Calculated properties

Task: estimate the r2SCAN+rVV10 result for Sr5Sn2P6 (space group #55).
Answer: bulk modulus 50 GPa

Q: What does r²SCAN give for RbMn2Se4 (space group #10)?
A: The bulk modulus is 28 GPa.

Q: What does r²SCAN give for Mn2VAl (space group Fm-3m)?
A: The bulk modulus is 106 GPa.

Q: What does r²SCAN give for Ba2LaNbO6 (space group #12)?
A: The bulk modulus is 130 GPa.

Task: estimate the r²SCAN result for PtSeS (space group #156).
Answer: bulk modulus 33 GPa

Task: estimate the r2SCAN+rVV10 result for HgMoO4 (space group #15).
Answer: bulk modulus 82 GPa

Task: estimate the r²SCAN result for Re3Fe (space group #194).
Answer: bulk modulus 320 GPa

Q: What does r2SCAN+rVV10 give for CsSmSiS4 (space group #19)?
A: The bulk modulus is 27 GPa.

Task: estimate the r2SCAN+rVV10 result for Fe2Si (space group P-3m1).
Answer: bulk modulus 248 GPa

Q: What does r²SCAN give for CaGa2GeN4 (space group #121)?
A: The bulk modulus is 153 GPa.

Q: What does r²SCAN give for TaIr2 (space group Cmcm)?
A: The bulk modulus is 302 GPa.

Q: What does r²SCAN give for DyWB4 (space group #55)?
A: The bulk modulus is 232 GPa.

Task: estimate the r²SCAN result for Nb4GeC2 (space group #63).
Answer: bulk modulus 233 GPa

Q: What does r²SCAN give for FeAl6 (space group Cmcm)?
A: The bulk modulus is 119 GPa.

Q: What does r²SCAN give for MgPdF6 (space group #148)?
A: The bulk modulus is 39 GPa.

Task: estimate the r2SCAN+rVV10 result for Ba3Ag2S4 (space group #12).
Answer: bulk modulus 51 GPa